First-principles data

At the r2SCAN+D3(BJ) level, a neutral vacancy on the molybdenum sublattice (VMo) (site 1 of 2) in rhombohedral barium molybdenum oxide (BaMoO₃) in R3̄m, no. 166 (30-atom simulation cell) (remark: doubtful) shows a total spin moment per cell of 3.999 μ_B.
According to HSE, a nanosheet of Sb₂SSeTe (remark: doubtful: the cell's symmetry or starting geometry may have kept it from a lower structure) has an ionisation energy of 5.80 eV.
At the vdW-DF2 level, a neutral V-on-Si antisite (10-fold site) in V2WSi6 in C222 (36-atom cell) shows a near-Fermi-level density of states (DOS, window half-width ≈ 0.4 eV) of 0.429 states/eV per atom.
At the BEEF-vdW level, Hf2Zr4CoIn2 in Amm2 shows a mean atomic volume of 21.5 Å3/atom.
According to HSE, tetragonal Pt-Au compound Pt₅Au in P4/mmm, no. 123 has a calculated band gap E_g of 0.00 eV.
At the vdW-DF2 level, a neutral Zr-on-Pt antisite (next to 6 Te) in ZrPt2S2Te4 in P3m1 (36-atom cell, from the pure elements) (remark: doubtful: it includes the strain energy of another functional's geometry) shows an energy of formation of -1.59 eV.
According to r²SCAN, orthorhombic La₄P₄SeS₃ in Pmn2₁, no. 31 has a mass density of 4.985 g/cm³, an average nearest-neighbour interatomic distance of 2.683 Å, a lattice parameter a of 5.664 Å, a unit-cell parameter b of 5.770 Å, a c lattice constant of 17.42 Å and a S–neighbour distance averaged over the 5 closest atoms of 2.960 Å.
At the r2SCAN+rVV10+SOC level, substitutional zinc on the aluminum site (ZnAl) (site 2 of 3) in monoclinic Ti-Cu-Al compound TiCu₆Al₆ in C2/m, no. 12 (1 out of 12) shows a near-Fermi-level density of states (DOS, window half-width ≈ 0.4 eV) of 0.320 states/eV per atom.
According to r²SCAN, the (100) surface of U2Rh2In in P4/mbm (11.3 Å film) has a near-Fermi-level density of states (DOS, window half-width ≈ 0.2 eV) of 1.155 states/eV per atom, a spin polarisation of the electronic states near the Fermi level of 50.59 % and a max. atomic spin moment m_s of 2.571 μ_B.
At the MACE-MPA-0 (machine-learned potential) level, the (11-20) surface of Sc4C2SSe in P-6m2 (3.4 Å film) shows a surface formation energy of 1.19 J m⁻².
At the LDA level, substitutional nitrogen on the boron site (NB) in AlB2-type scandium diboride (1 out of 16) shows an energy of substitution of -0.24 eV.
At the r2SCAN-L level, substitutional sodium on the aluminum site (NaAl) in B8 aluminium phosphide (1 out of 24) (remark: doubtful) shows a near-Fermi-level density of states (DOS, window half-width ≈ 0.4 eV) of 0.262 states/eV per atom.
According to PET-MAD-S 1.6 (machine-learned potential), orthorhombic Mg-Ir-Al compound Mg₂Ir₂Al in Immm, no. 71 (remark: without LO-TO splitting) has a highest phonon wavenumber at q = 0 (without LO–TO splitting) of 405 cm^-1.
At the MACE-MPA-0 (machine-learned potential) level, trigonal beryllium cadmium mercury sulfide (BeCdHgS₃) in P3m1, no. 156 shows a mean atomic volume of 22.3 Å3/atom.
According to r²SCAN, tetragonal Zr-Ni-Ga compound Zr₄NiGa in I422, no. 97 has a near-Fermi-level density of states (DOS, window half-width ≈ 0.2 eV) of 1.045 states/eV per atom.
According to MS-PBEl, substitutional mercury on the cadmium site (HgCd) (next to 4 Se) in monoclinic Cd₃Zn₂Se₂Te₃ in Cm, no. 8 (1 out of 9) (remark: doubtful: it includes the strain energy of another functional's geometry) has an energy of substitution of 0.81 eV.
At the HSE level, substitutional silver on the palladium site (AgPd) (site 1 of 4) in triclinic Pt-Pd compound Pt₃Pd₇ in P1̄, no. 2 (1 out of 21) (remark: doubtful: it includes the strain energy of another functional's geometry) shows an energy of substitution of -0.08 eV.
At the PBEsol+DMFT level, the (101̄0) surface of hexagonal niobium chromium phosphide (NbCrP) in P6̄2m, no. 189 (22.1 Å thick layer) shows a calculated band gap E_g of 0.00 eV.
According to PBEsol+DMFT, substitutional zirconium on the tantalum site (ZrTa) in cubic Ta-Co-Al compound TaCo₂Al in Fm3̄m, no. 225 (1 out of 8) has a largest long-lived d-shell local moment in the paramagnetic state of 0.517 μ_B and a largest instantaneous d-shell magnetic moment of 1.463 μ_B.
According to GGA-PBEsol, substitutional antimony on the sulfur site (SbS) (site 3 of 3) in orthorhombic Pb₆S₅Se in Pmmm, no. 47 (1 out of 10) has an energy of substitution of 1.98 eV.
According to r²SCAN, substitutional selenium on the bromine site (SeBr) in tetragonal Cs₂PdI₂Br₄ in I4/mmm, no. 139 (1 out of 16) (remark: doubtful) has an energy of substitution of 1.59 eV.
According to vdW-DF3-opt1, the (100) surface of tetragonal cesium platinum hydride (Cs₂PtH₄) in P4₂/mnm, no. 136 (15.2 Å thick layer) (remark: doubtful: it includes the strain energy of another functional's geometry) has a surface formation energy of 0.25 J m⁻².
According to r2SCAN+rVV10, the tetragonal Zr-Mn-Rh compound Zr₄MnRh₃ (110) surface in P4/mmm, no. 123 (4.6 Å thick layer) (remark: doubtful: it includes the strain energy of another functional's geometry) has a surface formation energy of 1.96 J m⁻².
According to r2SCAN+D3(BJ)-ATM, a neutral vacancy on the gallium sublattice (VGa) in orthorhombic barium strontium gallium oxide (BaSrGa₄O₈) in Imm2, no. 44 (28-atom simulation cell, with respect to the elemental phases) has an energy of formation of 9.94 eV.
According to HSE, the hexagonal La-Rh-Sn compound La₆RhSn₂ (101̄0) surface in P6̄2m, no. 189 (22.0 Å thick layer) has a calculated band gap E_g of 0.00 eV.
At the LDA level, a thin (112̄0)-oriented layer of Mn-Fe-Co compound Mn₂FeCo (approximately 7 Å thick, with Cr on the outermost Mn sites) (remark: doubtful) shows a WF of 4.12 eV.
According to LDA, tetragonal cobalt nickel silicide (Co₃Ni₂Si₁₀) in I4/mmm, no. 139 (remark: doubtful: it includes the strain energy of another functional's geometry) has a formation energy of -0.59 eV per atom.
At the optB88-vdW level, the (010) surface of Zr2AlSi2 in C2/c (5.2 Å film) (remark: doubtful: it includes the strain energy of another functional's geometry) shows a surface formation energy of 1.84 J m⁻².
According to r2SCAN+D3(BJ), the (111) surface of cubic hafnium indium sulfide (Hf₆In₂S) in Fm3̄m, no. 225 (15.8 Å thick layer) has a WF of 4.02 eV.
According to HISS, a sheet of BiSbSeTe2 in Cm (1 layer) has a calculated band gap E_g of 1.24 eV.
At the r²SCAN level, monoclinic AlGa₅P₂As₄ in C2/m, no. 12 shows an Al–neighbour distance averaged over the 6 closest atoms of 2.599 Å and a Ga–neighbour distance averaged over the 6 closest atoms of 2.635 Å.
At the r2SCAN+D3(BJ)-ATM level, the (010) surface of monoclinic Y₂Zr₂O₇ (yttrium zirconate) in C2/m, no. 12 (14.1 Å thick layer) shows a calculated minimum direct band gap of 4.364 eV.